Calculated properties

Q: What does rev-vdW-DF2//r²SCAN+rVV10 give for the reaction Hf(NMe2)4 → HfC8H24N4(H)* (in which the surface's O-H bond parts, with what it took from the surface in brackets; Hf(NMe2)4 = tetrakis(dimethylamido)hafnium) at a full inhibitor layer of 1,2-ethanedithiol (bound by ethanedithiol + OH* → C2H5S2* + H2O; 3.3 per nm²), less one molecule per cell, on amorphous HfO$_{2}$ with 6.7 OH per 100 Å² of surface (supercell area of 1.19 nm²) (remark: not checked against measurements; from a constrained structure, not a true saddle; one patch of a glass that a learned potential made)?
A: The E$_{TS}$ relative to the separated reactants is -1.08 eV.

Task: estimate the rev-vdW-DF2//r²SCAN+rVV10 result for the reaction Si(OH)(OtBu)3 → Si(OH)(OtBu)2* + OtBu* (Si(OH)(OtBu)3 = tris(tert-butoxy)(hydroxy)silane) at a full inhibitor layer of (dimethylamino)trimethylsilane (bound by SiMe3(NMe2) → SiC5H14N* + ½ H2; 2.0 per nm²), less one molecule per cell, on clean W(110) (supercell area of 1.48 nm²) (remark: not checked against measurements; an unconfirmed saddle).
Answer: E$_{TS}$ relative to the separated reactants 1.05 eV, ΔE‡ (from the adsorbed state) 2.30 eV and ΔE$_{TS}$ = E$_{TS}$(with inhibitor) − E$_{TS}$(without inhibitor), best site on each surface 2.54 eV

Q: What does rev-vdW-DF2//r²SCAN+rVV10 give for the reaction Al(iBu)3 → Al(iBu)2* + iBu* (Al(iBu)3 = triisobutylaluminium) at a full inhibitor layer of aniline (bound by aniline → C6H6N* + ½ H2; 5.4 per nm²), less one molecule per cell, on clean Cu(111) (supercell area of 1.48 nm²) (remark: not checked against measurements; a surface atom is drawn up, over an unknown barrier; from a constrained structure, not a true saddle)?
A: The E$_{TS}$ relative to the separated reactants is 1.71 eV, the ΔE‡ (from the adsorbed state) is 2.34 eV and the ΔE$_{TS}$ = E$_{TS}$(with inhibitor) − E$_{TS}$(without inhibitor), best site on each surface is 2.88 eV.

Task: estimate the ωB97M-V//r²SCAN+rVV10 result for the reaction O-H* + MoO2Cl2 → O-MoO2Cl* + HCl at a full inhibitor layer of (dimethylamino)dimethyl(octyl)silane (bound by SiMe2(nOct)(NMe2) + H* → SiC10H23* + C2H7N; 2.7 per nm²), less one molecule per cell, on amorphous Al$_{2}$O$_{3}$ with 7.2 OH per 100 Å² of surface (supercell area of 1.11 nm²) (remark: not checked against measurements; one patch of a glass that a learned potential made; the slab has a lower form; the top may be a constrained point on the way into the layer).
Answer: E$_{TS}$ relative to the separated reactants -0.39 eV

Task: estimate the rev-vdW-DF2//r²SCAN+rVV10 result for the reaction Ru(tmm)(CO)3 → C7H5O3Ru* + H* (by C-H scission; Ru(tmm)(CO)3 = tricarbonyl(trimethylenemethane)ruthenium) at a full inhibitor layer of FC6H4NH2 (bound by FC6H4NH2 → C6H5NF* + ½ H2; 2.5 per nm²) on bare Ru(0001) (1.57 nm² cell) (remark: not checked against measurements; the top may be a constrained point on the way into the layer).
Answer: E$_{TS}$ relative to the separated reactants 0.99 eV and ΔE$_{TS}$ = E$_{TS}$(with inhibitor) − E$_{TS}$(without inhibitor), best site on each surface 4.02 eV

Task: estimate the rev-vdW-DF2//r²SCAN+rVV10 result for the reaction N-H* + Ru(tmm)(CO)3 → N-Ru(CO)3(tmm·H)* (Ru(tmm)(CO)3 = tricarbonyl(trimethylenemethane)ruthenium) at a full inhibitor layer of 1,2-ethanedithiol (bound by ethanedithiol + NH2* → C2H5S2* + NH3; 3.4 per nm²), less one molecule per cell, on a-Si$_{3}$N$_{4}$ slab terminated by NH$_{2}$ (4.3 nm⁻²) and NH (4.3 nm⁻²) (supercell area of 1.16 nm²) (remark: not checked against measurements; from a constrained structure, not a true saddle; its edge-sharing tetrahedra may be unusually reactive; one patch of a glass that a learned potential made; the reference layer relaxed to a lower form; the slab has a lower form; the true top may be higher).
Answer: E$_{TS}$ relative to the separated reactants 0.72 eV and ΔE$_{TS}$ = E$_{TS}$(with inhibitor) − E$_{TS}$(without inhibitor), best site on each surface 0.33 eV

Task: estimate the r²SCAN+rVV10 result for the reaction Si-H* + Hf(NEtMe)4 → Si-NEtMe* + HfH(NEtMe)3 (Hf(NEtMe)4 = tetrakis(ethylmethylamido)hafnium) on Si(110), with one H on each top Si atom (1.25 nm² cell) (remark: this method missed its lab check on barriers; from a constrained structure, not a true saddle).
Answer: E$_{TS}$ relative to the separated reactants 0.70 eV

Task: estimate the optB88-vdW//r²SCAN+rVV10 result for the reaction InCp → In* + C5H5* (InCp = (cyclopentadienyl)indium) at a full inhibitor layer of aniline (bound by aniline → C6H6N* + ½ H2; 2.6 per nm²), less one molecule per cell, on clean Mo(110) (supercell area of 1.54 nm²) (remark: not checked against measurements).
Answer: E$_{TS}$ relative to the separated reactants -1.09 eV, ΔE‡ (from the adsorbed state) 0.56 eV, ΔE$_{TS}$ = E$_{TS}$(with inhibitor) − E$_{TS}$(without inhibitor), best site on each surface 1.14 eV and final-state energy with products adsorbed, relative to reactants at infinite separation -1.52 eV

Task: estimate the optB88-vdW//r²SCAN+rVV10 result for the reaction O-H* + MoCl5 → O-MoCl4* + HCl at a full inhibitor layer of benzoic acid (bound by PhCOOH + OH* → C7H5O2* + H2O; 3.4 per nm²) on amorphous SiO$_{2}$ with 4.1 OH per 100 Å² of surface (supercell area of 1.45 nm²) (remark: not checked against measurements; a higher saddle may lie on the way; one patch of a glass that a learned potential made; the slab has a lower form).
Answer: E$_{TS}$ relative to the separated reactants 2.08 eV, ΔE‡ (from the adsorbed state) 2.97 eV and ΔE$_{TS}$ = E$_{TS}$(with inhibitor) − E$_{TS}$(without inhibitor), best site on each surface 2.71 eV

Task: estimate the rev-vdW-DF2//r²SCAN+rVV10 result for the reaction HfCl4 → HfCl3* + Cl* at a full inhibitor layer of aniline (bound by aniline → C6H6N* + ½ H2; 3.4 per nm²), less one molecule per cell, on bare WC(0001) with W termination (supercell area of 0.88 nm²) (remark: not checked against measurements; from a constrained structure, not a true saddle; the layer has a lower form).
Answer: E$_{TS}$ relative to the separated reactants -2.17 eV

Task: estimate the rev-vdW-DF2//r²SCAN+rVV10 result for the reaction O-H* + MoO2Cl2 → O-MoO2Cl* + HCl at a full inhibitor layer of 3-hexyne (bound by hexyne + H* → C6H11*; 2.8 per nm²) on wurtzite CoO(0001) with 5.7 bridging OH per nm² (a model of native cobalt oxide) (supercell area of 1.40 nm²) (remark: not checked against measurements; a higher saddle may lie on the way; an unconfirmed saddle; this method nearly closes the oxide's gap).
Answer: E$_{TS}$ relative to the separated reactants 0.78 eV, ΔE‡ (from the adsorbed state) 1.26 eV and ΔE$_{TS}$ = E$_{TS}$(with inhibitor) − E$_{TS}$(without inhibitor), best site on each surface 2.04 eV

Task: estimate the r²SCAN+rVV10 result for the reaction Hf(NMe2)4 → C8H23HfN4* + H* (by C-H scission, on the surface's metal atoms; Hf(NMe2)4 = tetrakis(dimethylamido)hafnium) at a full inhibitor layer of bis(dimethylamino)dimethylsilane (bound by SiMe2(NMe2)2 → SiC4H12N* + C2H6N*; 1.3 per nm²) on uncovered cubic TaN(100) in a distorted form (supercell area of 1.54 nm²) (remark: not checked against measurements; its electronic state is in doubt; the ideal slab's distortion is peculiar to this cell).
Answer: E$_{TS}$ relative to the separated reactants 0.46 eV, ΔE‡ (from the adsorbed state) 1.34 eV and ΔE$_{TS}$ = E$_{TS}$(with inhibitor) − E$_{TS}$(without inhibitor), best site on each surface 3.89 eV

Task: estimate the HSE06-D3(BJ)//r²SCAN+rVV10 result for the reaction O-H* + MoO2Cl2 → O-MoO2Cl* + HCl at a full inhibitor layer of (dimethylamino)trimethylsilane (bound by SiMe3(NMe2) + H* → SiC3H9* + C2H7N; 3.3 per nm²), less one molecule per cell, on Si$_{0.5}$Ge$_{0.5}$(100) whose mixed Si-Ge dimers bear OH on Si and H on Ge, on alternating sides of the row (supercell area of 1.22 nm²) (remark: not checked against measurements; one random arrangement of the alloy).
Answer: E$_{TS}$ relative to the separated reactants -0.21 eV, ΔE‡ (from the adsorbed state) 0.73 eV, ΔE$_{TS}$ = E$_{TS}$(with inhibitor) − E$_{TS}$(without inhibitor), best site on each surface 0.12 eV, final-state energy with products adsorbed, relative to reactants at infinite separation -0.44 eV and reaction energy from the separated reactants to the separated products -0.32 eV

Q: What does r²SCAN+rVV10 give for the reaction Ru(tmm)(CO)3 → Ru(tmm)(CO)2* + CO (Ru(tmm)(CO)3 = tricarbonyl(trimethylenemethane)ruthenium) at a full inhibitor layer of (dimethylamino)trimethylsilane (bound by SiMe3(NMe2) + H* → SiC3H9* + C2H7N; 2.8 per nm²) on (0001)-oriented wurtzite ZnO with a hydroxyl-terminated surface carrying 5.6 bridged OH groups/nm² (supercell area of 1.44 nm²) (remark: not checked against measurements; a structure isn't fully relaxed; from a constrained structure, not a true saddle; the polar slab has an unscreened field)?
A: The E$_{TS}$ relative to the separated reactants is 2.90 eV, the ΔE‡ (from the adsorbed state) is 3.28 eV and the ΔE$_{TS}$ = E$_{TS}$(with inhibitor) − E$_{TS}$(without inhibitor), best site on each surface is 2.38 eV.

Q: What does r²SCAN+rVV10 give for the reaction O-H* + Ru(acac)3 → O-Ru(acac)2* + Hacac (Ru(acac)3 = tris(acetylacetonato)ruthenium) on hydroxylated monoclinic ZrO2(-111), with 4.5 bridging OH per nm² (1.33 nm² cell) (remark: this method missed its lab check on barriers; crowded by its periodic images)?
A: The E$_{TS}$ relative to the separated reactants is -0.50 eV.

Q: What does r²SCAN+rVV10 give for the reaction O-[C3H9Si]* + MoCl5 → O-MoCl4* + [C3H9Si]Cl at a full inhibitor layer of (dimethylamino)trimethylsilane (bound by SiMe3(NMe2) + H* → SiC3H9* + C2H7N; 2.7 per nm²) on amorphous MoO$_{3}$ surface bearing 4.1 OH groups per square nanometer, a model of the native oxide on Mo metal (supercell area of 1.46 nm²) (remark: not checked against measurements; an unconfirmed saddle; one patch of a glass that a learned potential made)?
A: The E$_{TS}$ relative to the separated reactants is 2.12 eV and the ΔE‡ (from the adsorbed state) is 2.83 eV.

Q: What does ωB97M-V//r²SCAN+rVV10 give for the reaction MoCl5 → MoCl4* + Cl* on OH-terminated hexagonal La$_{2}$O$_{3}$(0001) at a coverage of 10.0 OH nm⁻² (supercell area of 1.20 nm²) (remark: r2SCAN+rVV10 missed its lab check on barriers; a higher saddle may lie on the way; a lower path may exist; other bonds change too; the slab has a lower form; the surface has many forms, and lower ones may exist)?
A: The E$_{TS}$ relative to the separated reactants is -4.49 eV.

Task: estimate the optB88-vdW//r²SCAN+rVV10 result for the reaction [C4H9S]* + SiH3(NSi2H6) → NSi2H6* + [C4H9S]SiH3 at a full inhibitor layer of butanethiol (bound by BuSH → C4H9S* + ½ H2; 5.6 per nm²) on TiN (100), bare (supercell area of 1.78 nm²) (remark: not checked against measurements; from a constrained structure, not a true saddle; the reference layer relaxed to a lower form).
Answer: E$_{TS}$ relative to the separated reactants 4.35 eV and ΔE‡ (from the adsorbed state) 4.82 eV

Q: What does rev-vdW-DF2//r²SCAN+rVV10 give for the reaction O-H* + Ru(tmm)(CO)3 → O-Ru(CO)3(tmm·H)* (Ru(tmm)(CO)3 = tricarbonyl(trimethylenemethane)ruthenium) at a full inhibitor layer of 3-hexyne (bound by hexyne + H* → C6H11*; 2.7 per nm²), less one molecule per cell, on amorphous WO$_{3}$ surface bearing 4.1 OH groups per square nanometer, a model of the native oxide on W metal (supercell area of 1.46 nm²) (remark: not checked against measurements; one patch of a glass that a learned potential made)?
A: The E$_{TS}$ relative to the separated reactants is 0.77 eV, the ΔE‡ (from the adsorbed state) is 1.36 eV, the ΔE$_{TS}$ = E$_{TS}$(with inhibitor) − E$_{TS}$(without inhibitor), best site on each surface is 0.42 eV and the final-state energy with products adsorbed, relative to reactants at infinite separation is 0.09 eV.

Task: estimate the rev-vdW-DF2//r²SCAN+rVV10 result for the reaction Ru(tmm)(CO)3 → C7H5O3Ru* + H* (by C-H scission; Ru(tmm)(CO)3 = tricarbonyl(trimethylenemethane)ruthenium) on clean Rh(111) (supercell area of 0.99 nm²) (remark: r2SCAN+rVV10 missed its lab check on barriers; its electronic state is in doubt; other bonds change too; r2SCAN+rVV10's magnetism here may be an artefact).
Answer: E$_{TS}$ relative to the separated reactants -2.87 eV and largest E$_{a}$ from a path minimum 0.27 eV

Q: What does rev-vdW-DF2//r²SCAN+rVV10 give for the reaction HfCl4 → HfCl3* + Cl* at a full inhibitor layer of aniline (bound by aniline → C6H6N* + H*; 3.6 per nm²), less one molecule per cell, on clean CoSi$_{2}$(111) terminated by a Si-Co-Si trilayer (supercell area of 1.10 nm²) (remark: not checked against measurements; an unconfirmed saddle)?
A: The E$_{TS}$ relative to the separated reactants is -0.87 eV, the ΔE‡ (from the adsorbed state) is 0.16 eV and the ΔE$_{TS}$ = E$_{TS}$(with inhibitor) − E$_{TS}$(without inhibitor), best site on each surface is -0.07 eV.